Al<sub>2</sub>Au<sub>9</sub>Ca (I4<sub>1</sub>/amd, no. 141)
functional: r²SCAN
atomic volume: 19 Å³/atom

PaTl<sub>2</sub>RbSe<sub>4</sub> (P2/m, no. 10)
functional: r2SCAN+rVV10
atomic volume: 32 Å³/atom